Q: What does SCAN+rVV10 give for ZnGa2SeS3 (Cm) (remark: doubtful: it includes the strain energy of another functional's geometry)?
A: The energy of formation is -0.83 eV/atom.

Q: What does SCAN+rVV10 give for Pd2PtTeS5 (Cm)?
A: The energy of formation is -0.43 eV/atom.

Q: What does LAK give for K₅NCl₂ (R-3m) (remark: doubtful: it includes the strain energy of another functional's geometry)?
A: The energy of formation is -0.92 eV/atom.

Task: estimate the r2SCAN+SOC result for GaB4As5 (Cm) (remark: doubtful: it includes the strain energy of another functional's geometry).
Answer: energy of formation -0.07 eV/atom

Q: What does GGA-PBEsol give for SiC (P4₂/mnm)?
A: The energy of formation is -0.19 eV/atom.
As measured, SiC (β, cubic, F-43m) has a formation enthalpy of -65.3 kJ/mol (298 K).

Q: What does HSE06 give for SrGe2BrCl5 (Cm) (remark: doubtful: it includes the strain energy of another functional's geometry)?
A: The energy of formation is -1.32 eV/atom.

Task: estimate the PET-MAD-S 1.6 (machine-learned potential) result for Al₂NP (P3m1).
Answer: energy of formation -0.84 eV/atom

Q: What does MACE-MPA-0 (machine-learned potential) give for NbTiC₂ (Pmm2)?
A: The energy of formation is -0.24 eV/atom.

Q: What does BLYP give for Si₄CGe₃ (Amm2) (remark: doubtful: it includes the strain energy of another functional's geometry)?
A: The energy of formation is 0.27 eV/atom.

Q: What does PET-OMat-S (machine-learned potential) give for PtIrW₂ (Pmmm)?
A: The energy of formation is -0.25 eV/atom.

Q: What does WC give for Ni₅V (P4/mmm) (remark: doubtful: it includes the strain energy of another functional's geometry)?
A: The energy of formation is -0.07 eV/atom.

Q: What does rev-vdW-DF2 give for PtAuCuZn (Pmmm)?
A: The energy of formation is -0.29 eV/atom.

Q: What does WC give for AlGa₃As₂N₂ (Cmm2) (remark: doubtful: it includes the strain energy of another functional's geometry)?
A: The energy of formation is -0.33 eV/atom.

Q: What does r2SCAN+SOC give for ordered TiGe₀.₅Si₁.₅ (Cm)?
A: The energy of formation is -0.30 eV/atom.

Task: estimate the LDA result for HgPb₂CdSTe₃ (Pm) (remark: doubtful: it includes the strain energy of another functional's geometry).
Answer: energy of formation -0.20 eV/atom

Task: estimate the HSE06 result for Pb₂SiS₄ (P2₁/m).
Answer: energy of formation -0.68 eV/atom